DFT results

When AlC2GeV4 [P-6m2] is calculated with r2SCAN, the shear modulus is 129 GPa, the Young's modulus is 317 GPa, the Poisson ratio is 0.23, the density is 5.77 g/cm³, the hydrostatic bulk modulus is 193 GPa and the universal anisotropy index is 0.23.
We ran r2SCAN on Al3Ga2Y2 [C2/m] and found that its shear modulus is 55.5 GPa, its Young's modulus is 136 GPa, its Poisson ratio is 0.22, its density is 4.73 g/cm³, its hydrostatic bulk modulus is 82.1 GPa and its universal anisotropy index is 0.34.